DFT results

crystal & space group & case & functional & remark & result \\
\hline
lithiophilite (lithium manganese phosphate) & - & +1.5% uniaxial strain along [001] & PBEsol & not the ground state & largest O–ligand distance in the first coordination shell 1.568 Å; mean transverse strain ε$_{trans}$ -0.347 % \\
PtCu2 & P-3m1 & - & LDA (VWN) & - & N(E) within ~0.2 eV of E$_F$ 0.377 states/eV per atom; mean magnitude of the group velocity on the Fermi surface 7.919 10⁵ m/s \\
Ta$_2$MoGa & No. 225 & on the lattice of Ta2MoHg & PBEsol & without LO-TO splitting & highest optical phonon frequency at Γ 184 cm⁻¹ \\
LiBaAs & No. 187 & - & SevenNet-l3i5 (machine-learned potential) & - & atomic volume 27.7 Å^3/atom \\
scheelite-type strontium tungstate & - & -3% biaxial strain in the (001) plane & r2SCAN & - & atomic volume 14.3 Å^3/atom \\
Hf$_2$Ru$_5$N$_7$ & No. 12 & - & PET-OMAD-S (machine-learned potential) & - & shear modulus (VRH average) 98.12 GPa; E$_{VRH}$ 262.9 GPa \\
In$_2$GaAl$_3$P$_6$ & No. 115 & - & PBEsol & - & atomic volume 21.9 Å^3/atom \\
Eu$_6$CdIn & No. 187 & - & PET-OMat-S (machine-learned potential) & - & K$_0$ 19 GPa \\
Ta2WC3 & C2/m & -1% biaxial strain in the (001) plane & PET-OMAD-S (machine-learned potential) & - & E(ε) − E(0) 3.527 meV/atom; mean in-plane stress (negative in compression) -5.279 GPa \\
B2 NiMn & - & - & PBE & - & net magnetization 2.19 μB/atom \\
Pd2GeSi & Pmc21 & - & PET-OMat-S (machine-learned potential) & - & shear modulus (VRH average) 45.15 GPa; E$_{VRH}$ 121.7 GPa \\
GdYO2 & R3m & +2% biaxial strain in the (0001) plane & PBE & doubtful & N(E) within ~0.2 eV of E$_F$ 0.801 states/eV per atom; DOS spin polarization near E$_F$ 4.50 % \\
rubidium cadmium bromide & No. 194 & - & r2SCAN & - & atomic volume 33.9 Å^3/atom \\
TiSnS$_4$ & - & nanosheet & PBEsol & doubtful & WF 6.61 eV \\
LaAl3C3 & P63/mmc & -1.2% biaxial strain in the (0001) plane & SevenNet-0 (machine-learned potential) & - & E(ε) − E(0) 3.497 meV/atom; mean in-plane stress (negative in compression) -3.546 GPa \\
HfGeSi$_2$O$_8$ & No. 6 & - & PBE & - & harmonic mean of the directional hole effective masses 1.663 m_0 \\